Simulation summary

r2SCAN run on inverse perovskite Sr₃GeO (Pnma, no. 62) finished: bulk modulus K = 49 GPa